amorphous Si3N4 slab terminated by NH2 (4.3 nm⁻²) and NH (4.3 nm⁻²), C atom (in C6H10; bonded to 2 H and 2 C; one of 2 alike) of reacted 3-hexyne (inserted into a surface Si-N bond), surface coverage 0.86 nm⁻² / r²SCAN on r²SCAN+rVV10 geometries (remark: one small patch, and a learned potential made the glass; the surface is metastable, as it has a lower form; other products may be lower) / Bader charge on C in the ground state 0.06 e / QTAIM charge of C in the presence of the core hole, including the hole's charge -1.06 e / ΔN_Bader of the adsorbate (core-hole state minus ground state, overestimates charge transfer) 0.25 / initial-state C 1s CLS range over like atoms (max − min) 0.06 eV
Zn at the Σ19 (116)[1-10] symmetric tilt grain boundary in bcc Mo, one solute atom per 0.61 nm² / RPBE (remark: the same calculation in r2SCAN missed its lab check) / impurity segregation energy from substitutional solution in bulk molybdenum, energetically most favourable site (negative if bound) -0.84 eV
interstitial H in a stack of a-SiO2 between Mo(110) electrodes, O-enriched by 1.8 per nm², interface 1, 3.8 Å on the electrode side, density per area 8.9×10¹³ cm⁻² / r2SCAN meta-GGA (remark: one site in one model; includes a wider rearrangement of the stack; not checked against measurements) / formation energy with the electron reservoir at the electrode Fermi level and H2 molecules as the atomic reservoir 0.38 eV
Mo(NH)Cl5 adsorbed on Mo/N-terminated β-Mo2N(001) / rev-vdW-DF2 (remark: this method missed its lab check; some starts fell apart, so it may be short-lived) / formation energy relative to Mo(s), HCl(g), NH3(g) and H2(g) -5.50 eV
bare Ge(100) in the p(2×2) buckled-dimer reconstruction, reaction SiHCl3 → SiHCl2* + Cl*, 1.28 nm² supercell, gas pressure 10 Pa / transition-state theory on r²SCAN+rVV10 (remark: this method missed its lab check on sticking probabilities; a lower path may exist; the product can fall back, so it assumes a further step that takes 1 s) / log10(net TOF / s⁻¹) at 150 °C, without competing reactions -0.3 / log10(net TOF / s⁻¹) at 250 °C, without competing reactions -0.2 / log10(net TOF / s⁻¹) at 350 °C, without competing reactions -0.2 / log10(net TOF / s⁻¹) at 450 °C, without competing reactions -1.1
adsorbed WCl5 on a hydroxylated wurtzite ZnO(10-10) slab with 3.0 terminal OH, 3.0 bridging OH and 3.0 H2O per square nanometre, intact molecule, surface coverage 0.75 nm^-2 / r²SCAN+rVV10 (remark: a bond of the surface opens) / shortest Cl-Zn bond length between adsorbate and surface 2.58 angstrom / shortest W-O bond length between adsorbate and surface 1.77 angstrom / d_min(H···Cl) for O-H···Cl hydrogen bonds donated by the surface 2.12 angstrom / largest change in d(W–Cl) from the free to the adsorbed molecule 0.360 angstrom
vacancy-compensated antipolar Pbca-Hf0.5Zr0.5O2 (12.5 cation% La, 6.25 cation% Ti, 3.12% of O sites vacant), fully relaxed Hf13Zr13La4Ti2O62 supercell, one special quasi-random structure / r²SCAN+rVV10 / cell volume per cation 34.51 Å3
T-phase (P42/nmc) ZrO2 (001) film with 5 layers of metal ions and vacuum on both sides, indices based on a 3.6 × 3.6 × 5.2 Å unit cell, bare surfaces / HSE06 on r²SCAN+rVV10 geometries (remark: not checked against measurements) / surface formation energy (mean of both faces) 1.27 J m-2 / E − E(bulk monoclinic P21/c) 504.2 meV per cation / parent bulk phase energy with the monoclinic (P21/c) bulk set to zero 95.3 meV per cation / absolute vacuum-level difference between the two surfaces 0.01 eV
hydrolytic cleavage of the silicon–carbon bond of the low-k organosilicate model compound SiF3-CH3 by H3O⁺ in aqueous acid, 1 further explicit water, etchant at 1 mol/L, an alternative to the lowest path found, direct path with no adduct / ωB97M-V/SMD//B3LYP-D4 (remark: this method missed its lab check; a structure keeps a stray imaginary mode; with so few waters the separated reactants lie too high, so the etchant seems too reactive) / largest free energy barrier at 25 °C measured from the reactants or any preceding minimum 203.0 kJ/mol
unsupported 6-cation-layer (001) slab cleaved from ferroelectric o-Hf0.5Zr0.5O2 (Pca21), polar axis c, Hf and Zr in alternate planes, in-plane lattice relaxed, with areas as cut, with 1 × (OH⁻ added on the positive face and H⁺ added on the negative face) per 26 Å² cell / HSE06 on r²SCAN+rVV10 geometries (remark: not checked against measurements; sensitive to the arrangement of H; the k-mesh can miss a band edge) / ionization potential (IP) on the positive-polarization side 7.29 eV / IP (P⁻ surface) 7.04 eV / EA (positive polar face) 2.18 eV / EA of the negatively polarized surface 1.93 eV / theoretical band gap (counting any surface states) 5.10 eV
(001) surface of SnF4, reaction SnCl* + 3 F* → Sn vacancy + SnF3Cl(g) at a top Sn atom (originally bonded to 6 F), 1.65 nm² supercell / ωB97M-V//r²SCAN+rVV10 (remark: not checked against measurements) / E_des(etch product) 4.22 eV
zinc-blende gallium arsenide [No. 216], substitutional Ru on the Ga site (Ru_Ga) / r²SCAN with HSE06 band edges (remark: spin-orbit coupling matters here, and is left out; less sure for a partly filled d or f shell) / (1+/0) thermodynamic transition level above the valence band edge 0.65 eV / donor ionization energy (1+/0) 0.71 eV